a-Si-B-O-N (cation ratio Si:B = 54:46, N/(N+O) = 0.38); r2SCAN+rVV10 (remark: a learned potential made the glass); density 2.254 g/cm³; Young's modulus 81.2 GPa; mean coordination of the cations 3.46; mean bond length 1.571 Å; formation energy -2.00 eV/atom
amorphous Sb57Ge10Se28S5; r2SCAN+rVV10 (remark: a learned potential made the glass); density 5.501 g/cm³; Young's modulus 26.4 GPa; mean coordination 2.86; mean bond length 2.718 Å; formation energy -0.0259 eV/atom
amorphous Co74B14Si7Ti5; r2SCAN (remark: a learned potential made the glass); density 7.944 g/cm³; formation energy -0.0521 eV/atom
amorphous Al0.6Si0.2Y0.2O0.974N0.417; r2SCAN (remark: a learned potential made the glass); static dielectric constant 10.3
amorphous 81.7SiO2–18.3B2O3 (mol%); r2SCAN+rVV10 (remark: a learned potential made the glass); density 2.145 g/cm³; Young's modulus 54.2 GPa; mean coordination of the cations 3.69; mean bond length 1.556 Å; formation energy -2.86 eV/atom
amorphous 60.8HfO2–13.9Nb2O5–12.7La2O3–12.7TiO2 (mol%); r2SCAN (remark: a learned potential made the glass); static dielectric constant 22.9
amorphous La50Si26Al24 oxide; a learned potential; density 4.695 g/cm³; number density 68.01 atoms/nm³; mean coordination of the cations 5.613
amorphous Fe68B32; r2SCAN (remark: a learned potential made the glass); density 7.109 g/cm³; mean coordination 11.9; mean bond length 2.395 Å; formation energy -0.0266 eV/atom
amorphous Si0.86Al0.14O0.594N0.891; r2SCAN (remark: a learned potential made the glass); static dielectric constant 6.97
amorphous Bi68Pb25Nb7 oxide; r2SCAN+rVV10 (remark: a learned potential made the glass); density 8.130 g/cm³; Young's modulus 37.9 GPa; mean coordination of the cations 4.82; mean bond length 2.278 Å; formation energy -1.42 eV/atom
amorphous 91SiO2-9SrO (mol%); r2SCAN with HSE06's shift (remark: a learned potential made the glass); calculated Tauc gap 7.18 eV; refractive index at 633 nm 1.499
amorphous Sb11Si6Te65S18; r2SCAN with HSE06's shift (remark: a learned potential made the glass); refractive index at 1550 nm 4.188
amorphous Zr50Ti29Pb21 oxide; r2SCAN+rVV10 (remark: a learned potential made the glass); density 5.848 g/cm³; Young's modulus 98.0 GPa; mean coordination of the cations 6.05; mean bond length 2.158 Å; formation energy -3.19 eV/atom
amorphous Ge37Sb32Te26Se5; r2SCAN with HSE06's shift (remark: a learned potential made the glass; this method failed a lab check: Tauc gap, between like materials); calculated Tauc gap 0.288 eV
amorphous 66.7SiO2–20K2O–8P2O5–5.3Na2O (mol%); r2SCAN (remark: a learned potential made the glass); static dielectric constant 5.80
amorphous B47N46C7 (density 3.114 g/cm³); r2SCAN with HSE06's shift (remark: a learned potential made the glass; this method failed a lab check: refractive index); refractive index at 633 nm 2.315
amorphous 60.3ZnO–11.7Ga2O3–22.3WO3–5.6SnO2 (mol%); r2SCAN+rVV10 (remark: a learned potential made the glass); density 5.786 g/cm³; Young's modulus 69.8 GPa; mean coordination of the cations 4.56; mean bond length 1.934 Å; formation energy -1.87 eV/atom
amorphous Ge11Se60S29; r2SCAN with HSE06's shift (remark: a learned potential made the glass); refractive index at 1550 nm 2.360
amorphous Ge16Te50S34; r2SCAN+rVV10 (remark: a learned potential made the glass); density 4.443 g/cm³; Young's modulus 18.4 GPa; mean coordination 2.37; mean bond length 2.487 Å; formation energy -0.0621 eV/atom
amorphous 87HfO2-13ZrO2 (mol%); r2SCAN (remark: a learned potential made the glass); static dielectric constant 20.0
amorphous 85.1TiO2–11.5Nb2O5–3.4Bi2O3 (mol%); r2SCAN (remark: a learned potential made the glass); static dielectric constant 26.8
amorphous La50Ti50 oxide; r2SCAN+rVV10 (remark: a learned potential made the glass); density 5.228 g/cm³; Young's modulus 93.5 GPa; mean coordination of the cations 6.31; mean bond length 2.258 Å; formation energy -3.60 eV/atom
amorphous As39Ge11Sb11Te39; r2SCAN with HSE06's shift (remark: a learned potential made the glass); refractive index at 1550 nm 4.441
amorphous B64C31N5 (density 2.525 g/cm³); r2SCAN+rVV10 (remark: a learned potential made the glass); Young's modulus 354 GPa; mean coordination 4.46; mean bond length 1.665 Å; formation energy 0.183 eV/atom; pressure 2.3 GPa